orthorhombic barium hydride, temperature: 300, mass of: H, mass: 40.0 | Boltzmann equation in r2SCAN, with H's mass set to 40 | share of the lattice thermal conductivity that is tunnelling between modes at 300 K by the Boltzmann equation in r2SCAN, with one element's mass changed: 10.00 % | share of the heat-carrying phonons' scattering that is by four-phonon collisions at 300 K by the Boltzmann equation in r2SCAN, with one element's mass changed: 18.0 % | free path beyond which half of the heat is carried at 300 K by the Boltzmann equation in r2SCAN, with one element's mass changed: 6.5 nm | lattice thermal conductivity along a at 300 K by the Boltzmann equation in r2SCAN, with one element's mass changed: 1.79 W/(m K) | lattice thermal conductivity along b at 300 K by the Boltzmann equation in r2SCAN, with one element's mass changed: 1.84 W/(m K) | lattice thermal conductivity along c at 300 K by the Boltzmann equation in r2SCAN, with one element's mass changed: 1.88 W/(m K)
SrCaO₄ [C2, monoclinic] | DD-r2SCANH with spin-orbit coupling | excess of the least direct gap over the band gap by DD-r2SCANH: 0.54 eV
Pd₃Mn₂ [I4/mmm, tetragonal], (001) surface | DFT (r2SCAN) | work function: 4.60 eV
Na4PbO4 [P-1] | DFT (r2SCAN) | energy of formation: -1.43 eV per atom
Ca₄MgZn(AsO₄)₄·4H₂O [P-1, triclinic] | DFT (r2SCAN) | net moment: 0.00 μB per atom
monazite-type LaAsO4 [P21/c] | hybrid DFT (HSE06) | theoretical band gap: 6.35 eV
Sn(SeO4)2 [C2/c] | r2SCAN+rVV10 | density: 4.29 g/cm³ | energy above competing phases: 133 meV/atom | cohesive energy: 3.73 eV/atom
MoPrN₂ [Pnma, orthorhombic] | DFT (r2SCAN) | density: 8.13 g/cm³ | energy above competing phases: 33 meV/atom | states at Fermi level: 0.09 per eV per atom
AuNaGe [Imm2, orthorhombic] | DFT (r2SCAN) | resistivity at 300 K: 18.9 μΩ cm
V₄ZnCu₃O₁₄ [P1, triclinic], temperature: 300 | Boltzmann equation in PET-OMat, on a structure that the potential relaxed and DFT didn't (remark: without scattering by spins) | lattice thermal conductivity along b at 300 K by the Boltzmann equation in a learned potential: 1.32 W/(m K) | lattice thermal conductivity along c at 300 K by the Boltzmann equation in a learned potential: 1.51 W/(m K)
Ba2TaS4 [I4/mmm] | G₀W₀@r2SCAN | lifetime of electrons at 2 eV by G0W0: 1.81 fs | inelastic mean free path of electrons at 2 eV by G0W0: 0.8 nm | inelastic mean free path of electrons at 5 eV by G0W0: 1.1 nm | lifetime of holes at 2 eV by G0W0: 7.8 fs | inelastic mean free path of holes at 2 eV by G0W0: 1.6 nm
B2 ScRu [Pm-3m] | DFT (r2SCAN) | spin polarisation of the current, negative for the minority spin: 0.00 % | lowest plasma frequency of any direction: 7.64 eV | highest plasma frequency of any direction: 7.64 eV | resistivity times mean free path: 6.5 10⁻¹⁶ Ω m² | resistivity times mean free path, along the best axis: 6.5 10⁻¹⁶ Ω m² | resistivity times mean free path, along the worst axis: 6.5 10⁻¹⁶ Ω m²